- LiAsTe₂ [R3̄m]: r2SCAN+rVV10 volume 25.3 Å³ per atom